DFT results

## Si segregated at the Σ9 (221)[1-10] symmetric tilt grain boundary in bcc Mo, 0.89 nm² per solute atom
RPBE results
remark: the same calculation in r2SCAN missed its lab check
solute binding energy at the most stable site relative to a substitutional site in bulk Mo, negative if bound: -1.29 eV